Computed values

Within r²SCAN, RuNb4S8 (P63/mmc) is found to have a theoretical electronic band gap of 0.0 eV.

beta-antimony(III,V) oxide (C2/c) was studied in r²SCAN, where its theoretical electronic band gap equals 2.8 eV. As measured, SbO2 (phase not stated) has an optical gap of 2.95 eV (UV spectroscopy).

Ta2O3(TeO3)2 (P21/c) was studied in HSE06, where its theoretical electronic band gap equals 4.7 eV.

Cu2O(SeO4) (C2/m) was studied in HSE06, where its theoretical electronic band gap equals 3.3 eV.